* GaB₂N₂P in I4̄m2, at a pressure of 3 GPa: M08-HX calculated smallest direct gap 4.631 eV
* HfZrTiN₃ in P3m1: mBEEF formation energy -1.81 eV per atom
* Cs₂TeI₄Cl₂ in I4/mmm: GGA-PBEsol highest zone-centre vibration of the computed cell 246.5 cm⁻¹
* BaAgPSe₃ in P2₁/m: r²SCAN density 5.605 g/cm³, mean distance to the nearest neighbour 2.638 Å, lattice constant a 7.869 Å, lattice constant b 4.139 Å, lattice constant c 9.947 Å, β of the conventional cell 110.2 °
* Ge5SSe3Te in I4mm: HSE calculated smallest direct gap 0.654 eV, hole mass (harmonic mean over directions) 0.118 m_e
* TiTaWMo in Cmm2: r²SCAN electron-phonon coupling constant λ 0.728, electrons' mean free path at 300 K 4.086 nm
* Mo₃Ru₂Cu₃ in P4̄m2: GGA-PBEsol density of states within about 0.2 eV of the Fermi level 0.836 states/eV per atom, shear modulus (Hill average) 65.88 GPa, Young's modulus (Hill average) 181.7 GPa, elastic constant C11 273.7 GPa, elastic constant C12 233.2 GPa, elastic constant C13 228.3 GPa
* CuHgAs in P63mc: HSEsol (remark: doubtful: it relaxed to a cell whose proportions differ from the given one's by over 8%) density of states within about 0.2 eV of the Fermi level 0.168 states/eV per atom
* TlLiCa₃O₄ in Cm: GGA-PBEsol formation energy -2.26 eV per atom
* antimony pentoxide (Sb₂O₅) in Fdd2, ε_biax = +2% in the (001) plane, all other strains zero: HSE calculated band gap 2.41 eV [measured: Sb2O5 (phase not stated): band gap 3.0 eV (anodic passive film on the metal)]
* ZrMoSe2Te2 in P3m1: r²SCAN+rVV10 volume 25.2 Å³ per atom
* V3Mo in C2/m: HSE volume 13.6 Å³ per atom
* CsNaCrCl₆ in P312: r²SCAN largest spin moment on one atom 2.268 μB
* Ba₂SrY in Cmmm: rSCAN density of states within about 0.2 eV of the Fermi level 1.252 states/eV per atom, mean Fermi velocity 2.376 10⁵ m/s
* InTi₂Mo in P4/mmm: r²SCAN formation energy -0.30 eV per atom
* CsRbKBi in F4̄3m: PET-MAD-S 1.6+D3(BJ) (machine-learned potential) formation energy -0.55 eV per atom
* In2GaAl3As6 in P31m: SevenNet-l3i5 (machine-learned potential) formation energy -0.37 eV per atom
* H4SnAs2F2 in C2/m: HSE06+D3(BJ) formation energy -0.55 eV per atom
* CH2N4 in P1: rev-vdW-DF2 (remark: without LO-TO splitting) highest zone-center phonon frequency 3215 cm⁻¹
* CsNO2 in Amm2: GGA-PBEsol shear modulus (Hill average) 6.65 GPa, Young's modulus (Hill average) 17.66 GPa, Poisson's ratio (Hill average) 0.328, longitudinal speed of sound in a polycrystal 2.643 km/s, transverse speed of sound in a polycrystal 1.336 km/s
* Li₂HgSiS₃Te in Cm: MACE-MPA-0 (machine-learned potential) volume 23.5 Å³ per atom
* Ru₃Zn in P6̄m2: r²SCAN (remark: doubtful: differences from other cells or methods may come from unequal k-meshes, smearings or other settings; without LO-TO splitting) highest zone-center phonon frequency 280 cm⁻¹
* Cs₂MoOF₅ in I4mm: optB88-vdW (remark: without LO-TO splitting) highest zone-center phonon frequency 924 cm⁻¹
* TiIn in Pnma: HSE calculated band gap 0.00 eV
* α′-gallium(III) sulfide in Cc, at a pressure of 8 GPa: GGA-PBEsol lowest optical phonon at the zone centre (negative if imaginary) 64.44 cm⁻¹, mean electronic relative permittivity 7.301, long-wavelength refractive index (mean over directions) 2.702 [measured: Ga2S3 (γ, F-43m) at ambient pressure: electronic permittivity 5.8 (298 K, infrared reflectivity)]
* Mo3WN4 in P-6m2, +1.6% uniaxial strain along [11-20], other dimensions held: HSE calculated band gap 0.00 eV
* AuAlSe₂ in R3̄m: GGA-PBEsol formation energy -0.48 eV per atom
* Pt2Au in P-3m1: AM05 volume 15.6 Å³ per atom
* Al₅N₂P₂As in R3m: optB88-vdW calculated band gap 0.00 eV
* TiNi5 in Cmmm, -1% uniaxial strain along [001]: GGA-PBEsol (remark: without LO-TO splitting) highest zone-center phonon frequency 285 cm⁻¹
* YInSe2 in R3m: BEEF-vdW formation energy -1.34 eV per atom
* CsTaOBr₂Cl₂ in C2: LDA (remark: doubtful: it includes the strain energy of another functional's geometry) energy of mixing from CsTaOCl4 and CsTaOBr4 in the C2 structure -6.863 meV/atom